Computed values

As dangling bond (backed by one Al, one Ga and one In) with O in place of the As near the interface of Al2O3 on As-terminated In0.5Ga0.5As(001), 0.8 Å into the In0.5Ga0.5As from interface 2, the lower As-terminated (001) face of In0.5Ga0.5As against Al2O3 by r²SCAN (remark: one site in one model; the defect moves or rebonds away from this site; not checked against measurements) → passivation reaction energy (negative if exothermic) exchanging atoms with O2 molecules and grey As (Fermi level at mid-gap of In0.5Ga0.5As) -2.32 eV